First-principles data

beta-silicon nitride (space group P6_3/m), O_i-O_i associate, charge -1, spin 1/2, about C1 symmetry, nucleus: Si with 4 N at 1.72 to 1.75 Å, 2.65 Å from the atom with the most spin / hybrid DFT (HSE06) (remark: the isotropic part lacks core polarization) / smallest-magnitude principal value of the ²⁹Si hyperfine tensor: -49.3 MHz / ²⁹Si principal hyperfine coupling constant (intermediate in magnitude): -50.0 MHz / silicon-29 hyperfine interaction along the principal axis of strongest coupling: -64.0 MHz
2H-tungsten disulfide, point defect K_W / DD-RSH-CAM (remark: a charge may not be stable; a lower state may be missing) / lower end of the stable charge-state range: -3 e
an isolated pair of neutral Cu and Lu atoms, lowest electronic state found, relative to the separate atoms / scalar-relativistic LDA (remark: not checked against measurements) / interaction energy at a separation of 0.8 Å: 394.2 eV / interaction energy at a separation of 0.9 Å: 228.8 eV / interaction energy at a separation of 1 Å: 137.0 eV / interaction energy at a separation of 1.1 Å: 83.13 eV / interaction energy at a separation of 1.2 Å: 50.45 eV / interaction energy at a separation of 1.3 Å: 30.46 eV
4-atom palladium cluster on the (111) surface of copper, most stable cluster geometry obtained, surface reaction not included / RPBE (remark: the same calculation in r2SCAN+rVV10 missed its lab check; a larger cell may hold a lower, longer shape) / Eb/n relative to isolated adatoms (positive = attractive): 0.26 eV / detachment energy of one atom to an isolated adatom: 0.41 eV / average binding energy per atom of the supported cluster, free-atom reference (positive = bound): 2.78 eV / ΔE of fission into supported clusters of size 2 and 2: 0.54 eV
CHC(C)OH/Rh(211) / rev-vdW-DF2 (remark: this method missed its lab check) / energy of formation from CH4(g), H2O(g) and H2(g): 2.72 eV
diamond-structure Si (Fd-3m) in which Sb replaces 1.56% of the atoms (N_Sb = 7.7×10²⁰ cm⁻³), periodic neutral impurities, r2SCAN lattice of the undoped host / DFT (r2SCAN) / average linear lattice expansion if the cell were free to relax: 0.247 % / linear lattice strain per unit dopant concentration: 3.19 Å^3
anatase TiO2:Bi,H (1 Bi replacing Ti, 1 interstitial H, 8-formula-unit cell), energetically preferred among sampled configurations, mechanically free, P1 structure, axes a ≤ b of the anatase parent cell / DFT-PBEsol (remark: the same calculation in r2SCAN+rVV10 missed its lab check; the cell is polar, so this may be a frozen ferroelectric's response) / soft-mode frequency ωs in the a direction: 236 1/cm / wavenumber of the soft transverse optical phonon polarised along b: 77 1/cm / soft-mode frequency along the c axis: 250 1/cm / ratio of the soft-mode dielectric strength to the ionic permittivity along a: 0.11 / proportion of the ionic dielectric response along b arising from the soft phonon: 0.49 / fractional soft-mode contribution to ε_ion along c: 0.11
unsupported 12-cation-layer (100) slab cleaved from ferroelectric o-ZrO2 (Pca21), polar axis [001], no adsorbates / r2SCAN+rVV10 (remark: not checked against measurements) / normalised mid-film polar displacement δ/δ_bulk along the bulk displacement direction: 98 % / modulus of the in-plane polar displacement uIP (cations relative to anions, slab centre): 0.283 Å / unsigned cation–anion polar displacement along the film normal at mid-thickness: 0.000 Å